{"formula": "β-magnesium chloride", "sg": "P-3m1", "case": "neutral Cl self-interstitial (Cl_i), +1% biaxial strain in the (0001) plane, 72-atom supercell", "xc": "DFT-LDA", "net spin magnetisation per cell [Bohr magnetons]": 1, "largest on-site spin moment [Bohr magnetons]": 0.519}
{"formula": "Ca2SnP2Cl2", "sg": "Pm", "case": "P-site Si (SiP) (site 2 of 4), 12.5% Si-doped", "xc": "PBEsol+D3(BJ)", "remark": "doubtful", "net spin magnetisation per cell [Bohr magnetons]": 0.333, "largest on-site spin moment [Bohr magnetons]": 0.065}
{"formula": "SiSSe", "sg": "P3m1", "case": "Si-site Sb (SbSi), 1 out of 9", "xc": "PBE+D3(BJ)", "remark": "doubtful", "net spin magnetisation per cell [Bohr magnetons]": 0.427, "largest on-site spin moment [Bohr magnetons]": 0.048}
{"formula": "MgZnO2", "sg": "P3m1", "case": "O-site N (NO) (site 7 of 8), 4.17% N-doped", "xc": "PBE+D3", "remark": "doubtful: the moment doesn't fit the electron count, so bands are partly filled on this k-mesh", "net spin magnetisation per cell [Bohr magnetons]": 0.840, "largest on-site spin moment [Bohr magnetons]": 0.443}